First-principles data

ScZn2Zr in Cmcm; PET-OMAD-S (machine-learned potential); cell volume per atom 17.8 Å3/atom
ordered In0.5Ga0.5P(11-20) surface in P3m1, 8.0 Å film; HSE06@PBE; electron affinity (EA) 3.46 eV
SbTaTi(001) surface in I4/mmm, 21.4 Å film; vdW-DF-cx; density of states within about 0.2 eV of the Fermi energy 0.766 states/eV per atom
S4SnW in Cm, Nb_{W} defect, 1 in 6; HSE06; density of states within about 0.4 eV of the Fermi energy 0.213 states/eV per atom
Ag3As2CsRb2 in R-3m; PET-MAD-S 1.6+D3(BJ) (machine-learned potential); B_0 25 GPa
ordered Cs1.5Rb0.5LiSb in Pm; r2SCAN; calculated bandgap energy 1.28 eV
Ca2NiRh3 in R-3m, Pt_{Ni} defect, 1 in 4; PBEsol; cell parameter a 5.269 Å; c-axis lattice parameter 12.58 Å; ⟨d⟩ from the doped site to its 6 NNs 2.643 Å; relative change in mean atomic volume 1.417 %
HgGeSb2 in I-42d, (110) surface, 4.5 Å film; r2SCAN; VBM depth below vacuum 4.99 eV
Bi3Pd2Sr2, thin film exposing the (100) face, about 11 Å thick (on the ordered crystal's own axes), with Sb for the outermost Bi; HSE06; workfunction 3.11 eV
Ca3Pt7Zn2 in C2/m, neutral V_{Pt} defect (7-fold site), 36-atom cell; HISS; density of states within about 0.4 eV of the Fermi energy 0.349 states/eV per atom
GaSe2Y in R-3m; WC (remark: doubtful: it includes the strain energy of another functional's geometry); formation energy -1.34 eV/atom
CaF6In(001) surface in Fm-3m, 8.6 Å film; r2SCAN+D3(BJ); specific surface energy 0.33 J/m^2
GaFe3N4 in P-43m; PBEsol; speed of sound (longitudinal, polycrystalline) 7.520 km/s; S-wave velocity of the polycrystalline material 3.386 km/s; Debye temperature Θ_D from the average sound velocity 531.1 K
Al3Ge2MnY3(10-10) surface in P-62m, 17.9 Å film; optB88-vdW (remark: not the ground state; doubtful: it includes the strain energy of another functional's geometry); specific surface energy 1.42 J/m^2
Ga2OTi6(111) surface in Fm-3m, 18.5 Å film; HSE06; calculated bandgap energy 0.00 eV
H4Mg2Pt in Fmmm; PBEsol (remark: doubtful: it relaxed to a cell whose proportions differ from the given one's by over 8%); density of states within about 0.4 eV of the Fermi energy 0.101 states/eV per atom
Tl2LiMnH6 in P-3m1; rev-vdW-DF2; magnetic moment per atom 0.20 Bohr magnetons per atom
AlAsCa2Ge(010) surface in P21/m, 8.5 Å film; PBEsol; specific surface energy 0.90 J/m^2
Ta8Ag in I4/mmm; optB86b-vdW; density of states within about 0.2 eV of the Fermi energy 0.894 states/eV per atom
AgCrS4Ti in P2, vanadium substitutional on titanium (site 2 of 2), 1 in 4; PBEsol; net spin magnetisation per cell 10.99 μ_B; maximum local spin moment 2.508 μ_B
Se4V3(0001) surface in P63/m, 5.0 Å film; r2SCAN; mean nearest-neighbor separation 2.410 Å; film thickness (nucleus to nucleus) 3.900 Å; shortest nearest-neighbor distance 2.365 Å
Ru5Rh in P-6m2, neutral N interstitial, 54-atom cell, Rh-rich; r2SCAN (remark: doubtful); defect formation enthalpy ΔH_f 2.10 eV
Mg6Sn3Sr2 in P-62m; PET-MAD-S 1.6 (machine-learned potential); lowest q = 0 optical phonon frequency ν_opt (minus sign if imaginary) 69.91 cm⁻¹
ordered Mo1.5W1.5Si in R32; PET-OMat-S (machine-learned potential); S-wave velocity of the polycrystalline material 3.453 km/s; Debye temperature Θ_D from the average sound velocity 464.0 K
BiNi2SbSc2 in R3m, neutral Sb_{Sc} defect (10-fold site), 24-atom cell; r2SCAN; mean outward NN displacement Δr around the defect 0.036 Å; displacement d_max of the most displaced host atom 0.065 Å
fergusonite LuNbO4 in C2/c, Re substituting for Lu, 1 in 4; PBEsol; calculated largest E_g near the Fermi energy 2.219 eV; calculated gap between the highest occupied and lowest unoccupied levels 0.063 eV
Cu6Pt in R-3m, neutral V_{Pt} defect, 28-atom cell, Cu-rich; HSE06 (remark: doubtful: it includes the strain energy of another functional's geometry); defect formation enthalpy ΔH_f 0.72 eV
CaMg6Zn6 in P6/mmm, neutral Ca-on-Zn antisite, 39-atom cell, from the pure elements; r2SCAN; defect formation enthalpy ΔH_f 1.44 eV
CaIrRuSi2 in I-4m2; r2SCAN; density of states within about 0.2 eV of the Fermi energy 0.462 states/eV per atom
Au4CuGa(010) surface in Cmmm, 16.3 Å film; vdW-DF3-opt2; workfunction 5.16 eV
HfNiTiZr in I4/mmm; MS1; density of states within about 0.4 eV of the Fermi energy 1.058 states/eV per atom
Ag8Al(100) surface in I4/mmm, 17.1 Å film; r2SCAN+D4 (remark: doubtful); density of states within about 0.2 eV of the Fermi energy 0.252 states/eV per atom